Calculated properties

* α-cristobalite SiO2(101) with 4.9 single silanols per nm², band of the C-C stretch of CH3 bonded to C (mixed with the N-C stretch of CH2 bonded to C and N; rock of CH3 bonded to C; the lower in wavenumber of 2 such; one mode per cell) at the reacting site before the step O-Hf(NEtMe)(OH)2* + H2O → O-Hf(OH)3* + HNEtMe (earlier: Hf(NEtMe)4 binds at O-H and loses NEtMe as HNEtMe, then H2O replaces the grafted group's NEtMe with OH, releasing HNEtMe (twice)), 1.6 nm² cell: DFT-PBEsol (remark: not checked against measurements; rough, from few k-points) IR intensity per cell summed over both in-plane directions 6.4 km/mol